DFT results

PBEsol gives a neutral Zr vacancy (site 1 of 2) in Ca3Zr3Sn2C2 (space group P-4m2) (30-atom cell) a mean outward shift of the defect site's first shell of neighbours of 0.302 Å and a largest shift of a host atom of 0.390 Å.
r2SCAN predicts that a neutral missing Ge atom (next to 2 S and 2 Te) in Ge$_{4}$STe$_{3}$ (space group Pm, #6) (32-atom cell) has a mean outward shift of the defect site's first shell of neighbours of 0.259 Å and a largest shift of a host atom of 0.854 Å.
PBE predicts that a neutral Pd-on-Co antisite defect in CoPd (space group R$\bar{3}$m, #166) (32-atom cell) has a mean outward shift of the defect site's first shell of neighbours of 0.053 Å and a largest shift of a host atom of 0.057 Å.
LDA predicts that a neutral missing Ta atom in TaNbRu$_{6}$ (space group P4/mmm, #123) (32-atom cell) has a mean outward shift of the defect site's first shell of neighbours of -0.083 Å and a largest shift of a host atom of 0.102 Å.